Simulation summary

Q: What does MACE-MPA-0 (machine-learned potential) give for Mo$_9$PtTiCu (P4mm, No. 99)?
A: The frequency of the lowest Γ-point optical mode (negative values denote imaginary frequencies) is 37.33 1/cm.

Task: estimate the rVV10 result for Ta2VC3 (Immm) (-1.2% biaxial strain in the (100) plane).
Answer: density of states within about 0.2 eV of the Fermi energy 0.428 states/eV per atom

Q: What does GGA-PBEsol give for famatinite (Cu$_3$SbS$_4$) ((100) plane strained biaxially by -3%)?
A: The density of states within about 0.2 eV of the Fermi energy is 0.234 states/eV per atom, the energy difference ΔE with respect to the unstrained lattice is 9.059 meV per atom and the mean biaxial stress (tension positive) is -2.493 GPa.

Q: What does HSEsol give for Al5P3As2 (I-4m2) (-2.25% biaxial strain in the (110) plane, other dimensions held)?
A: The calculated E$_g$ (direct) is 2.043 eV.